{"formula": "LiLuO2", "sg": "P3m1", "xc": "DFT-HSE06", "computed band gap [eV]": 5.9}
{"formula": "AlLiS2", "sg": "I-42d, #122", "case": "gap: HSE06, wavelength: 589, thickness: 500", "xc": "an independent-particle absorption spectrum (r2SCAN+rVV10, shifted to HSE06's gap)", "computed height of the onset of absorption above the band gap [eV]": 0.72, "spread of the onset of absorption between polarisations [eV]": 0.19, "absorption coefficient at 589 nm [per μm]": 0.00, "limiting solar efficiency of a film 500 nm thick [%]": 0.0, "refractive index at 589 nm": 2.09, "birefringence at 589 nm": 0.011}
{"formula": "GdPd2Si2", "sg": "I4/mmm, #139", "xc": "DFT-PBE", "largest atomic moment [μB]": 7.00, "magnetisation [T]": 0.00, "size of the spin polarisation at Fermi level [%]": 0.0, "lead of parallel spins over the best other order [meV per magnetic atom]": -6}
{"formula": "fcc Cu", "xc": "DFT-r2SCAN", "density [g/cm³]": 9.22, "energy above competing phases [meV/atom]": 0, "cohesive energy [eV/atom]": 3.89, "states at Fermi level [per eV per atom]": 0.285, "observed": "density 8.96 g/cm³ (fc cubic, 293 K), cohesive energy 338 kJ/mol (fcc)"}
{"formula": "As3Ge2SbSn4", "sg": "P3m1, #156", "xc": "DFT-r2SCAN", "formation energy [eV per atom]": 0.0}
{"formula": "B3BiO10Si2", "sg": "C2, #5", "xc": "DFT-r2SCAN", "magnetic moment [μB per atom]": 0.0}
{"formula": "B6C2TaV3", "sg": "P6/mmm, #191", "xc": "DFT-r2SCAN", "magnetic moment [μB per atom]": 0.1}
{"formula": "Cl5La4Rh", "sg": "Immm, #71", "xc": "r2SCAN+rVV10", "density [g/cm³]": 4.99, "energy above competing phases [meV/atom]": 38, "cohesive energy [eV/atom]": 5.03, "states at Fermi level [per eV per atom]": 0.48}
{"formula": "CdCrF4", "sg": "I4/mcm, #140", "xc": "r2SCAN+U", "density [g/cm³]": 5.24, "energy above competing phases [meV/atom]": 43}
{"formula": "Cr2MoRh6W", "sg": "Amm2, #38", "case": "spin-paired calculation", "xc": "DFT-r2SCAN", "volume [Å³ per atom]": 14}
{"formula": "NaCl-type CuI", "xc": "r2SCAN+rVV10", "magnetic moment [μB per atom]": 0.0}
{"formula": "3R-CS2Ta2", "sg": "R-3m, #166", "xc": "r2SCAN+rVV10", "density [g/cm³]": 9.12, "cohesive energy [eV/atom]": 7.19, "states at Fermi level [per eV per atom]": 0.27}
{"formula": "Ba(OH)2·H2O", "sg": "Pm, #6", "xc": "r2SCAN+rVV10", "volume [Å³ per atom]": 10}
{"formula": "Ba2Mg15Pd2", "sg": "R-3m", "xc": "DFT-r2SCAN", "formation energy [eV per atom]": -0.1}
{"formula": "Cl2OS", "sg": "P21/c, #14", "xc": "r2SCAN+D4", "volume [Å³ per atom]": 25}
{"formula": "Hg5In2Te8", "sg": "I-4m2, #119", "xc": "r2SCAN+rVV10", "volume [Å³ per atom]": 35}